At the HSEsol level, HfPbSi4N8 (P1, triclinic) (remark: doubtful: it includes the strain energy of another functional's geometry) shows a ΔE_mix vs. Cc PbSi2N4 and Cc HfSi2N4 of 31.16 meV atom⁻¹.